Calculated properties

When MgTiIrGa [F-43m] (+2% uniaxial strain along [111]) is calculated with PBEsol, the volume is 14.9 Å³ per atom.
We ran LDA on BaCu2Te2 [P-3m1] and found that its formation energy is -0.65 eV per atom.
We ran PBEsol on Ba5SrB2P2O6 [P-6m2] (remark: doubtful) and found that its hole mass (harmonic mean over directions) is 0.806 m_e.
When Ni2ZrMg [P4/mmm, No. 123] is calculated with r2SCAN, the phonon-limited resistivity at 300 K is 18.1 μΩ cm.